First-principles data

Compound; Space group; Case; Functional; Remark; Density of states within about 0.4 eV of the Fermi energy [states/eV per atom]
Rh₃Ta₄; P6/mmm; neutral N at an interstitial site, 28-atom supercell; DFT (r2SCAN); doubtful: the average over energy may be far from the value at the Fermi level itself, and can even change the other way; 0.619